r2SCAN+rVV10 gives YAgTeSe (space group P21) an electron density of states mass of 0.70 m_e, an effective density of conduction states at 300 K of 1.5e+19 per cm³, a distance to the next conduction band of 0.11 eV, a hole mass of 0.44 m_e, a hole density of states mass of 0.44 m_e and an effective density of valence states at 300 K of 7.2e+18 per cm³. r²SCAN predicts that Au5Ca12N2 (space group C2/m, No. 12) has a field gradient Vzz (N) of -0.51 ×10²¹ V/m², a field gradient's asymmetry (N) of 0.41, a quadrupole coupling size (N) of 0.250 MHz and a highest NQR line (N) of 0.214 MHz. r²SCAN predicts that CdCuRbF6 (space group Imma, No. 74) has an electrons per atom (filled shells, F 2p) of 5.7 and a band centre from the valence band top (filled shells, F 2p) of -2.16 eV. r²SCAN gives Cu3Ca5 (space group P4/mmm, No. 123) a nearest neighbours (Ca–Cu) of 3.06 Å.